Within DFT-LDA, Br12 Cs4 Pb1 Sn3 (No. 87) (remark: doubtful: it includes the strain energy of another functional's geometry) is found to have a ΔE_mix vs. P4/mbm CsPbBr3 and P4/mbm CsSnBr3 of 0.441 meV per atom.
Br6 Cs2 Pb1 Sn1 (No. 83) was studied in DFT (PBEsol), where its ΔE_mix vs. P4/mbm CsPbBr3 and P4/mbm CsSnBr3 equals 1.436 meV per atom.